First-principles data

1. quartz-type germanium oxide, defect pair of P incorporated on the Ge sublattice and Hf incorporated on the Ge sublattice, charge +1, C1 symmetry: PBEsol at r2SCAN's lattice average P–O bond length over 4 bonds to the defect P 1.549 Å
2. hafnon (hafnium(IV) silicate), defect pair of a Si antisite on the Hf site and P incorporated on the Si sublattice, charge -1, C1 symmetry: RPBE at r2SCAN's lattice average P–O bond length over 4 bonds to the defect P 1.549 Å